{"formula": "Li3Al2", "sg": "R-3m", "case": "(0001) surface, 4.7 Å film", "xc": "DFT-PBE", "mean NN distance [Å]": 2.660, "slab thickness between the outermost nuclei [Å]": 4.117, "min. internuclear distance [Å]": 2.648}
{"formula": "Mg3Bi (111) surface", "sg": "#221", "case": "7.9 Å film", "xc": "DFT-PBEsol", "mean NN distance [Å]": 3.177, "slab thickness between the outermost nuclei [Å]": 5.336, "min. internuclear distance [Å]": 3.153}
{"formula": "BaAlSi (11-20) surface", "sg": "#187", "case": "4.3 Å film", "xc": "DFT-r2SCAN", "mean NN distance [Å]": 2.739, "slab thickness between the outermost nuclei [Å]": 2.515, "min. internuclear distance [Å]": 2.367}
{"formula": "SnMoS2Se2", "sg": "#6", "case": "sheet, 1 layer", "xc": "PBE+D3(BJ)", "mean NN distance [Å]": 2.493, "distance between the outermost atomic planes [Å]": 3.301, "cell parameter a [Å]": 3.382, "cell length b [Å]": 6.355}
{"formula": "ThReB4 (010) surface", "sg": "#65", "case": "4.8 Å film", "xc": "DFT-r2SCAN", "mean NN distance [Å]": 2.035, "slab thickness between the outermost nuclei [Å]": 3.788, "min. internuclear distance [Å]": 1.759}
{"formula": "Al4P3As (010) surface", "sg": "#8", "case": "9.8 Å film", "xc": "DFT-PBEsol", "mean NN distance [Å]": 2.355, "slab thickness between the outermost nuclei [Å]": 8.437, "min. internuclear distance [Å]": 2.316}
{"formula": "B1 ZrC (001) surface", "case": "9.4 Å film", "xc": "DFT-PBE", "mean NN distance [Å]": 2.303, "slab thickness between the outermost nuclei [Å]": 7.045, "min. internuclear distance [Å]": 2.256}
{"formula": "VGeSn (010) surface", "sg": "#43", "case": "4.5 Å film", "xc": "DFT-PBEsol", "mean NN distance [Å]": 2.548, "slab thickness between the outermost nuclei [Å]": 3.423, "min. internuclear distance [Å]": 2.423}